DFT results

Crystal, Symmetry, Functional, Remark, CsHg₂GaSe₄–CsCd₂GaSe₄ mixing energy (I222 endmembers as reference) [meV/atom]
GaHgCdCsSe₄, C2, r2SCANh, doubtful: it includes the strain energy of another functional's geometry, 10.45